Simulation summary

[DFT-PBEsol] Cd₄SSe₃ (space group R3m, no. 160): lowest Γ-point phonon frequency excluding acoustic modes (imaginary reported as negative) = 27.56 cm-1, κl,avg (300 K) = 6.790 W/(m K), lattice contribution to the thermal conductivity normal to the c axis at room temperature = 6.823 W/(m K), average lattice thermal conductivity of the isotopically pure crystal at room temperature = 6.948 W/(m K)
[optPBE-vdW] Ca₂MgNBi (space group P4/mmm, no. 123): lowest Γ-point phonon frequency excluding acoustic modes (imaginary reported as negative) = 80.12 cm-1
[DFT (r2SCAN)] Li₂SnGeSe₃S (space group Cm, no. 8): lowest Γ-point phonon frequency excluding acoustic modes (imaginary reported as negative) = 50.79 cm-1, mean electronic dielectric constant ε∞ = 7.308, n∞ (orientational average) = 2.703
[DFT (r2SCAN)] GaAl₃SbAs₃ (space group R3m, no. 160), under uniaxial strain of -1.2% in the [1-100] direction: lowest Γ-point phonon frequency excluding acoustic modes (imaginary reported as negative) = 47.37 cm-1